reaction Ru(C2H5)Cp(CO)2* → Ru(C2H5)(CO)2* + (Cp)* on Ru(0001) precovered with 5.0 O per nm², surface cell area 1.59 nm²
functional: RPBE//rev-vdW-DF2
remark: the barrier may be too high, as the path starts above the reactants' lowest state; DFT didn't follow the whole path; the clean surface's value is doubtful
ΔΔE_TS (covered − clean, each vs. gas phase): 1.14 eV